When MoSbBr (P-6m2) (under an applied pressure of 3 GPa) is calculated with PBE+D3(BJ), the average volume per atom is 20.5 Å³ per atom. When Hg6SeTe5 (Cmmm) (on the lattice of Cd6SeTe5) is calculated with DFT-LDA, the density of states N(E) averaged over approximately EF ± 0.4 eV is 0.508 states/eV per atom.